Computed values

We ran hybrid DFT (HSE06) on a neutral fluorine-site vacancy in CsClF₂ (Pnnm) (32-atom simulation cell) and found that its calculated energy of the lowest unoccupied state relative to the highest occupied state is 3.353 eV, its total magnetic moment per cell is 1 Bohr magnetons and its largest local spin magnetic moment μ_spin is 0.465 Bohr magnetons.
When rhenium at the tin position in stannite Cu₂ZnSnS₄ (substituted fraction x = 1/5) is calculated with r2SCAN+rVV10, the substitutional energy is 1.77 eV.
We ran hybrid DFT (HSE06) on arsenic at the tin position (next to 2 Ge and 2 Si) in SnGe₄Si (P1) (substituted fraction x = 1/4) and found that its substitutional energy is 0.46 eV.
When Ga₂Te₅ (C2/m) is calculated with rev-vdW-DF2, the bulk modulus is 22 GPa.
When lithium at the gallium position (12-fold site) in ZrIrGa₅ (P4/mmm) (substituted fraction x = 1/20) is calculated with optB88-vdW, the electronic DOS in a window of about ±0.4 eV centered on the Fermi energy is 0.362 states/eV per atom.
We ran hybrid DFT (HSE06) on a (100)-oriented Nb₂NiGe₂ surface (C2/m) (8.6 Å thick) (remark: doubtful: it includes the strain energy of another functional's geometry) and found that its γ_surf is 2.09 J/m².
We ran HSEsol on Ti substituting for Hf (7-fold site) in Hf5AgSn3 (P63/mcm) (1 in 20) and found that its electronic DOS in a window of about ±0.4 eV centered on the Fermi energy is 0.543 states/eV per atom.
We ran DFT (r2SCAN) on a neutral silicon-site vacancy in Y₃Si (Pnma) (32-atom simulation cell) and found that its average outward breathing displacement of the defect's nearest neighbours is 0.012 Å and its maximum host-atom displacement Δr_max is 0.159 Å.
We ran hybrid DFT (HSE06) on zinc at the cadmium position (site 4 of 4) in Cd₄HgSeTe₄ (P1) (substituted fraction x = 1/12) and found that its calculated largest Eg near the Fermi energy is 1.067 eV and its calculated energy of the lowest unoccupied state relative to the highest occupied state is 1.067 eV.
When a (001) film of Pt2SnBi (about 15 Å thick ({10-10} on the underlying hexagonal axes)) is calculated with N12, the WF is 3.81 eV.
When Te substituting for Zn in LiNbO3-type ZnGeO3 (R3c) (1 in 8) is calculated with SOGGA (remark: doubtful: it includes the strain energy of another functional's geometry), the substitutional energy is 4.78 eV.
When an ultrathin sheet of Sn₂PtS₅Se (Cm) (2-layer stack) is calculated with r2SCAN+D3(BJ) (remark: doubtful), the electron affinity χ is 4.76 eV.
When magnesium at the aluminum position (site 3 of 3) in InGa₄Al₃N₈ (Cm) (substituted fraction x = 1/9) is calculated with DD-r2SCANH (remark: doubtful), the total magnetic moment per cell is 0.250 Bohr magnetons and the largest local spin magnetic moment μ_spin is 0.097 Bohr magnetons.
We ran DFT (r2SCAN) on a neutral Zr-on-Sb antisite (9-fold site) in Zr2GaSb3 (P-4m2) (24-atom cell, from the pure elements) and found that its E_form is 2.57 eV.
When a (100)-oriented BaCrS₂ surface (P4/nmm) (9.1 Å thick) is calculated with HISS (remark: doubtful: it includes the strain energy of another functional's geometry), the γ_surf is 0.58 J/m².
We ran DFT (r2SCAN) on CsRb3Gd4Se8 (R-3m) and found that its longitudinal wave speed cL in a polycrystal is 3.573 km/s, its aggregate shear-wave velocity VS is 2.071 km/s and its ΘD (elastic) is 215.7 K.
When a neutral boron interstitial in Ti₃ZnCN (P3̄m1) (48-atom cell, chemical potentials of the pure elements) is calculated with DFT (r2SCAN), the E_form is -0.54 eV.
We ran OFR2 on lead at the indium position (site 2 of 3) in InTe (C2/m) (substituted fraction x = 1/18) (remark: doubtful: it includes the strain energy of another functional's geometry) and found that its substitutional energy is 0.85 eV.
When VFe₅C₂ (P2₁) is calculated with DFT (PBEsol), the magnetic moment is 0.45 μB per atom.
When antimony at the silicon position in Pd₃Ni₃GeSi₂ (P31m) (substituted fraction x = 1/6) is calculated with vdW-DF (remark: doubtful: it includes the strain energy of another functional's geometry), the substitutional energy is 1.17 eV.
When Co21Ni2Pt (Immm) is calculated with EAM (force field), the mean atomic volume is 11.2 A^3/atom.
When W substituting for Ni in Co3Ni (P63/mmc) (1 in 6) is calculated with DFT (PBEsol), the unit-cell parameter a is 4.950 Å, the c is 3.981 Å, the average distance from the impurity site to the 12 nearest atoms is 2.501 Å and the ΔV/V (per-atom volumes) is 1.712 %.
When a (112̄0)-oriented LaAgPb surface (P6₃mc) (9.7 Å thick) is calculated with HISS+SOC, the electronic DOS in a window of about ±0.2 eV centered on the Fermi energy is 0.143 states/eV per atom.
We ran HLE17 on Mg2PbS3 (P-3m1) and found that its average electron effective mass is 0.53 m₀.
When Zn substituting for Mg in CaMgIn (I4/mmm) (1 in 10) is calculated with DFT (LDA), the electronic DOS in a window of about ±0.4 eV centered on the Fermi energy is 0.619 states/eV per atom.
We ran PET-OMAD-S (machine-learned potential) on a neutral N interstitial in Ti2Ir9Ni (P4/mmm) (48-atom cell, from the pure elements) and found that its E_form is 1.44 eV.
We ran DFT (PBEsol) on a neutral lithium-site vacancy in Li₂MnI₅ (Cm) (32-atom simulation cell) (remark: doubtful: the moment doesn't fit the electron count, so bands are partly filled on this k-mesh) and found that its total magnetic moment per cell is 15.25 Bohr magnetons and its largest local spin magnetic moment μ_spin is 3.734 Bohr magnetons.
When Al₄Sb₃P (P4̄3m) is calculated with DFT (r2SCAN), the calculated band gap is 1.21 eV.
We ran DFT (r2SCAN) on a neutral aluminum-site vacancy in InAlB₂N₄ (Pmm2) (32-atom simulation cell) and found that its average outward breathing displacement of the defect's nearest neighbours is -0.056 Å and its maximum host-atom displacement Δr_max is 0.533 Å.
When a (110)-oriented CdZnO₂ surface (Cmc2₁) (9.1 Å thick) is calculated with DFT (PBEsol) (remark: doubtful: the cells may differ in a second way, such as a distortion that only some of them made, so their differences needn't come from the stated change), the electron affinity χ is 5.25 eV.
When In₄Ga₂PAs₅ (Pmm2) is calculated with hybrid DFT (HSE06), the calculated largest Eg near the Fermi energy is 0.653 eV and the calculated energy of the lowest unoccupied state relative to the highest occupied state is 0.653 eV.
When a (101̄0)-oriented CoMoP₂ surface (P6₃/mmc) (14.2 Å thick) is calculated with DFT (r2SCAN), the average nearest-neighbor distance is 2.272 Å, the film thickness t from the outermost nuclear positions is 13.28 Å and the closest atom–atom distance is 2.149 Å.